| crystal | space group | theory | mean atomic volume [Å³ per atom] |
|---|---|---|---|
| BaMn2Sb2 | I4/mmm | DFT-PBEsol | 25.3 |